SiO2(101) (α-cristobalite, 4.9 single silanols/nm²), reaction O-SiHCl2* + H → O-SiHCl* + HCl (ligand's removal by a hydrogen atom; following O-H* + SiHCl3 → O-SiHCl2* + HCl; the grafted Si is bonded to one O of the surface), lateral cell size 1.63 nm² by transition-state theory on rev-vdW-DF2//r²SCAN+rVV10 (remark: not checked against measurements) => log10 of the pseudo-first-order rate constant (s⁻¹) for reaction of a free site with the gas at 1 Torr and 100 °C 0.0, log10 of the pseudo-first-order rate constant (s⁻¹) for reaction of a free site with the gas at 1 Torr and 200 °C 1.2, log10 of the pseudo-first-order rate constant (s⁻¹) for reaction of a free site with the gas at 1 Torr and 300 °C 2.0, log10 of the pseudo-first-order rate constant (s⁻¹) for reaction of a free site with the gas at 1 Torr and 400 °C 2.5